Computed values

| Compound | Space group | Theory | Remark | Result |
|---|---|---|---|---|
| Ca19CrS20 | #4 | DFT (r2SCAN) | the magnetic order is undecided | net moment 0.1 μB/atom |
| H3CO–Si(NH)(O)–S–Si–H dimers at −1% strain | - | DFT-PBE | - | strain and crowding energy 1.19 eV per dimer; ionisation energy 3.90 eV |